elementary step SiHCl3* + * → SiHCl2* + Cl* on Mo(111) by rev-vdW-DF2 (remark: not checked against measurements) -> reaction energy for separately adsorbed reactants and products -2.89 eV